DFT results

| crystal | system | functional | remark | result |
|---|---|---|---|---|
| hafnon (hafnium silicate) | hafnium-site iron, charge -1, spin 5/2, about D2d symmetry | HSE | - | net spin on all the Fe atoms 4.37 electrons; net spin on all the Hf atoms 0.01 electrons; net spin on all the O atoms 0.59 electrons; net spin on all the Si atoms 0.02 electrons |
| wet-etch step in which aqueous F⁻ with NH₄⁺ cleaves the Si-Si bond of SiH₂F-SiH₃ (cluster model of Si) | 3 further explicit waters, etchant at 1 mol/L, its parts already together, an alternative to the lowest path found, associative path | LC-ωPBE-D3(BJ)/SMD//B3LYP-D4 | this method missed its lab check; rough, as a constrained structure stands in for a saddle | Gibbs energy barrier at 25 °C (largest rise from the reactants or any minimum reached first) 82.0 kJ/mol |